Simulation summary

YInSe3 (Cmc21) was studied in DD-r²SCANH with spin-orbit coupling, where its DD-r2SCANH minimum direct gap minus fundamental gap equals 0.00 eV.
Within DD-r²SCANH with spin-orbit coupling, InAl2Sb3 (Cmc21) is found to have a DD-r2SCANH minimum direct gap minus fundamental gap of 0.00 eV.
Within DD-r²SCANH with spin-orbit coupling, barium aluminum tantalate (Fm-3m) is found to have a DD-r2SCANH minimum direct gap minus fundamental gap of 0.00 eV.
cuprite (red copper oxide) was studied in DD-r²SCANH with spin-orbit coupling, where its DD-r2SCANH minimum direct gap minus fundamental gap equals 0.00 eV.
Within DD-r²SCANH, β-dialuminium titanium pentaoxide is found to have a DD-r2SCANH minimum direct gap minus fundamental gap of 0.26 eV.
Within DD-r²SCANH with spin-orbit coupling, GeOsS (P212121) is found to have a DD-r2SCANH minimum direct gap minus fundamental gap of 0.29 eV.
Within DD-r²SCANH with spin-orbit coupling, BaTiN2 (Pbca) is found to have a DD-r2SCANH minimum direct gap minus fundamental gap of 0.00 eV.
ZnBe3Te4 (Pmn21) was studied in DD-r²SCANH with spin-orbit coupling, where its DD-r2SCANH minimum direct gap minus fundamental gap equals 0.21 eV.
ordered AlSb0.5As0.5 (I-42d) was studied in DD-r²SCANH with spin-orbit coupling, where its DD-r2SCANH minimum direct gap minus fundamental gap equals 0.00 eV.
ZnBeAlPN4 (P21/c) was studied in DD-r²SCANH with spin-orbit coupling, where its DD-r2SCANH minimum direct gap minus fundamental gap equals 0.34 eV.
Within DD-r²SCANH with spin-orbit coupling, ordered CsBa0.5Ca0.5H3 (Fm-3m) is found to have a DD-r2SCANH minimum direct gap minus fundamental gap of 0.00 eV.
NbVO5 (P4/n) was studied in DD-r²SCANH with spin-orbit coupling, where its DD-r2SCANH minimum direct gap minus fundamental gap equals 0.10 eV.
Within DD-r²SCANH, MgPS3F (R-3) is found to have a DD-r2SCANH minimum direct gap minus fundamental gap of 0.00 eV.
K4Li3Tl2Ga3F18 (R-3m) was studied in DD-r²SCANH with spin-orbit coupling, where its DD-r2SCANH minimum direct gap minus fundamental gap equals 0.05 eV.
Li2MgBr4 (I4/mmm) was studied in DD-r²SCANH with spin-orbit coupling, where its DD-r2SCANH minimum direct gap minus fundamental gap equals 0.07 eV.
Within DD-r²SCANH with spin-orbit coupling, AlRhO3 (P63/mmc) is found to have a DD-r2SCANH minimum direct gap minus fundamental gap of 0.11 eV.
Within DD-r²SCANH with spin-orbit coupling, copper monoiodide (P-3m1) is found to have a DD-r2SCANH minimum direct gap minus fundamental gap of 0.00 eV.
Within DD-r²SCANH with spin-orbit coupling, beryllium molybdate (I-4) is found to have a DD-r2SCANH minimum direct gap minus fundamental gap of 0.18 eV.
Within DD-r²SCANH with spin-orbit coupling, OsSi4P4 (P1) is found to have a DD-r2SCANH minimum direct gap minus fundamental gap of 0.55 eV.
Within DD-r²SCANH with spin-orbit coupling, CaLu2ZrSeS5 (P1) is found to have a DD-r2SCANH minimum direct gap minus fundamental gap of 0.10 eV.
Within DD-r²SCANH with spin-orbit coupling, Sr3Al2O5Te (P4/mmm) is found to have a DD-r2SCANH minimum direct gap minus fundamental gap of 0.07 eV.
Mg3Se2S (I-4m2) was studied in DD-r²SCANH with spin-orbit coupling, where its DD-r2SCANH minimum direct gap minus fundamental gap equals 0.00 eV.
Within DD-r²SCANH, KNOF2 (Pnma) is found to have a DD-r2SCANH minimum direct gap minus fundamental gap of 0.05 eV.
Within DD-r²SCANH with spin-orbit coupling, CsAsSe2 (C2/c) is found to have a DD-r2SCANH minimum direct gap minus fundamental gap of 0.12 eV.